DFT results

Compound	System	Functional	Remark	Ga 1s XPS binding energy shift (initial-state approximation) referenced to the mean of all Ga sites in the defect-free film [eV]	Change in the atom's initial-state Ga 1s binding energy on introducing the defect [eV]
glassy InGaZnO4	Ga atom (bonded to 4 O; 2.68 Å from the defect) at interstitial H (charge -1; as a hydroxyl; nearest metals Ga at 2.4 Å, Ga at 2.5 Å, Ga at 2.7 Å, In at 2.8 Å and Ga at 2.9 Å)	r²SCAN	not checked against measurements; a learned potential made the glass; it may ionize in a larger cell; metals trap two of the electrons, and in HSE06 such forms are almost never as stable as charge +1; without the cell's charged background, about 0.2 eV higher per unit of positive charge; with the core hole its sign may differ	0.12	0.09